compound; system; functional; remark; result
the reaction Ru(C6H6)(tmm)* + O* → Ru(cyclo[CCHCHCHCHCH])(tmm)* + OH* on Ru(0001) precovered with 10.1 O per nm²; 1.59 nm² cell, tmm: trimethylenemethane; harmonic transition-state theory on RPBE//rev-vdW-DF2; "only an estimate, as no saddle converged; may be too fast, as any rise to the separated fragments isn't counted"; "log10 of the forward rate constant in s⁻¹ at 200 °C, per site at unit coverages 0.5; log10 of the forward rate constant in s⁻¹ at 300 °C, per site at unit coverages 2.7; log10 of the forward rate constant in s⁻¹ at 400 °C, per site at unit coverages 4.3"
the reaction CH2CHCHC* → CHCHCHC* + H* on Rh(100); -; harmonic transition-state theory on rev-vdW-DF2; this method missed its lab check on barriers; "log10(kf/s⁻¹) at 200 °C 10.3; log10(kf/s⁻¹) at 300 °C 10.8; log10(kf/s⁻¹) at 400 °C 11.2; log10 of the reverse reaction rate per site in s⁻¹ at unit coverages and 300 °C 8.2"
elementary step Ir(cod)(ads) → Ir(ads) + cod(ads) on Ir(100); cod: 1,5-cyclooctadiene; harmonic transition-state theory on optB88-vdW//rev-vdW-DF2; "the same calculation in rev-vdW-DF2 missed its lab check on barriers; a much lower path may exist; no saddle was found on the path"; "log10(kf/s⁻¹) at 200 °C -0.4; log10(kf/s⁻¹) at 300 °C 2.0; log10(kf/s⁻¹) at 400 °C 3.8; log10 of the reverse reaction rate per site in s⁻¹ at unit coverages and 300 °C 6.5"
splitting of surface-bound Si₃H₈ into surface-bound SiH₃SiH₂SiH₂ and one hydrogen adatom on the Si termination of C54-TiSi₂(111) precovered with CH₃CH(CH₃)O at an areal density of 4.4 nm⁻²; surface cell area 1.36 nm²; harmonic transition-state theory on RPBE//rev-vdW-DF2; "the surface itself rearranges; the layer rearranges into a lower form than its reference; an adsorbed state may be short-lived; it may split as it lands; the layer has a lower arrangement that the search missed; the saddle has no imaginary mode on a rigid slab; counts from the reactant's rearranged layer; the top may be too high, as its layer is in a higher form than the reactant's; the search may have missed a lower arrangement of the layer; the barrier may be too low, as DFT didn't follow the whole path; the reactant is unbound in this method, so this means little"; "log10(kf/s⁻¹) at 200 °C -25.9; log10(kf/s⁻¹) at 300 °C -19.9; log10(kf/s⁻¹) at 400 °C -15.6"
H abstraction from CH₃CH(CH₃)OH* forming CH₃C(CH₃)OH* and H* on Mo(110) functionalized with 2.3 acac per nm²; 1.75 nm² cell, acac: acetylacetonate; harmonic transition-state theory on RPBE//rev-vdW-DF2; "the layer has a lower arrangement that the search missed; the barrier may be too high, as the path starts above the reactants' lowest state; may be too fast, as any rise to the separated fragments isn't counted; the reactant is unbound in this method, so this means little"; "log10(kf/s⁻¹) at 200 °C 0.5; log10(kf/s⁻¹) at 300 °C 2.8; log10(kf/s⁻¹) at 400 °C 4.3"
reaction Al(CH3)2(Cp)* → Al(CH3)2* + (Cp)* on Al-terminated θ-CuAl2(001); -; harmonic transition-state theory on optB88-vdW//rev-vdW-DF2; "the same calculation in rev-vdW-DF2 missed its lab check on barriers; an adsorbate's ring lies on the surface, and has nearly left its metal; DFT didn't follow the whole path"; "log10(kf/s⁻¹) at 200 °C 12.0; log10(kf/s⁻¹) at 300 °C 12.1; log10(kf/s⁻¹) at 400 °C 12.2"
surface reaction Co(PF₃)₂_ads → Co(PF₃)_ads + PF₃_ads at the Co/Si-terminated (110) surface of CoSi₂; -; harmonic transition-state theory on optB88-vdW//rev-vdW-DF2; the same calculation in rev-vdW-DF2 missed its lab check on barriers; "log10(kf/s⁻¹) at 200 °C 8.3; log10(kf/s⁻¹) at 300 °C 9.1; log10(kf/s⁻¹) at 400 °C 9.7; log10 of the reverse reaction rate per site in s⁻¹ at unit coverages and 300 °C -4.1"
reaction Mo((CH3)3CN)2(CH3NCH2)(N(CH3)2)* → Mo((CH3)3CN)2(N(CH3)2)* + CH3NCH2* on Mo/Si-terminated tetragonal MoSi2(110); -; harmonic transition-state theory on optB88-vdW//rev-vdW-DF2; "the same calculation in rev-vdW-DF2 missed its lab check on barriers; the barrier may be too low, as DFT didn't follow the whole path"; "log10(kf/s⁻¹) at 200 °C 9.2; log10(kf/s⁻¹) at 300 °C 9.9; log10(kf/s⁻¹) at 400 °C 10.4; log10 of the reverse reaction rate per site in s⁻¹ at unit coverages and 300 °C -2.4"
reaction Al(MeCp)I2* → AlI2* + (MeCp)* on Al-terminated D023-ZrAl3(110); -; harmonic transition-state theory on optB88-vdW//rev-vdW-DF2; the same calculation in rev-vdW-DF2 missed its lab check on barriers; "log10(kf/s⁻¹) at 200 °C 10.9; log10(kf/s⁻¹) at 300 °C 11.2; log10(kf/s⁻¹) at 400 °C 11.5; log10 of the reverse reaction rate per site in s⁻¹ at unit coverages and 300 °C 9.4; reactive sticking coefficient at 300 °C (log10) 0.0"
reaction Ni(EtCp)2* → Ni(EtCp)* + (EtCp)* on Ni/Si-terminated NiSi(111) precovered with 3.9 CH3 per nm²; surface cell area 1.54 nm²; harmonic transition-state theory on RPBE//rev-vdW-DF2; "a lower path may have been missed; DFT didn't follow the whole path; may be too fast, as any rise to the separated fragments isn't counted; the reactant is unbound in this method, so this means little"; "log10(kf/s⁻¹) at 200 °C -4.3; log10(kf/s⁻¹) at 300 °C -1.3; log10(kf/s⁻¹) at 400 °C 0.8"
Ni(CO)₃(ads) → Ni(CO)₂(ads) + CO(ads) on NiAl(100) with Al termination; -; harmonic transition-state theory on r²SCAN+rVV10//rev-vdW-DF2; the same calculation in rev-vdW-DF2 missed its lab check on barriers; "log10(kf/s⁻¹) at 200 °C 12.7; log10(kf/s⁻¹) at 300 °C 12.6; log10(kf/s⁻¹) at 400 °C 12.6; log10 of the reverse reaction rate per site in s⁻¹ at unit coverages and 300 °C -1.0"